| Crystal | Symmetry | Case | Functional | Electron affinity χ [eV] |
|---|---|---|---|---|
| rubidium copper bromide (Rb2CuBr3) | Pnma, #62 | (013) surface, outermost layer 2 Br, subsurface RbBr, from the bulk band edges | HSE06 | 2.20 |